formula  case  functional  remark  greatest force pulling the Cl back [eV/Å]  rise of the Cl at the greatest force [Å]  angle of its flight from the normal (as the Cl comes clear) [degrees]  kinetic energy of its lateral motion (as the Cl comes clear) [eV]  kinetic energy of the slab (as the Cl comes clear) [eV]  largest displacement in the slab (as the Cl comes clear) [Å]
Si(110):H (1 H per top Si) + 0.8 HCl/nm²  recoil ejection of Cl from the surface, kick along the outward normal to the Cl atom, which has 1 Cl-Si bond to the surface and lies 0.85 Å below the highest atom, 1.25 nm² cell at 0 K, one trajectory after a recoil of 5.128 eV  r2SCAN molecular dynamics  -  2.33  0.69  27  0.15  0.31  0.34
Si0.5Ge0.5(100)-(2×1) with one H per dimer atom and 0.8 Cl per nm² substituted for H  recoil ejection of Cl from the surface, kick along the outward normal to the Cl atom, which has 1 Cl-Si bond to the surface and is outermost, 1.22 nm² cell at 0 K, one trajectory after a recoil of 4.978 eV  r2SCAN molecular dynamics  -  2.50  0.60  18  0.07  0.34  0.24
initially bare Al(111), then modified (added Cl: 1.2 per nm²)  recoil ejection of Cl from the surface, kick along the outward normal to the Cl atom, which has 1 Cl-Al bond to the surface and is outermost, 0.83 nm² cell at 0 K, one trajectory after a recoil of 4.799 eV  r2SCAN molecular dynamics  the fragment may still share charge with the slab where its flight was stopped  1.93  0.60  0  0.00  0.08  0.97